Calculated properties

Q: What does HSE06+D3 give for ZnGeO3 (space group P21/m)?
A: The calculated lowest direct bandgap is 3.646 eV.

Q: What does PBEsol give for SmYCo (space group Immm) (-0.5% biaxial strain in the (100) plane) (remark: doubtful)?
A: The magnetization M is 2.00 Bohr magnetons per atom.